Simulation summary

Formula	Space group	Functional	Result
hexagonal Li2IrSi3	P6_3/mmc	r2SCAN meta-GGA	volume 14.1 Å³ per atom
tetragonal IrPdIn2	P4/mmm	r2SCAN+rVV10	formation energy -0.36 eV per atom
defect pyrochlore TlNbO3	-	r2SCANh, of the electrons alone, at long wavelengths	birefringence 0.000; refractive index 2.558
tetragonal Ca4SbBr5	I4_1/amd	r2SCAN+rVV10	density 3.50 g/cm³; energy above competing phases 31 meV/atom; cohesive energy 3.92 eV/atom